Cu2HgSiSeS3 (space group Cm), holes | HSE06 + spin-orbit coupling | highest power factor over relaxation time (with a coefficient of at least 100 microvolt per K, 300 K): 23 ×10¹⁰ W/(m K² s)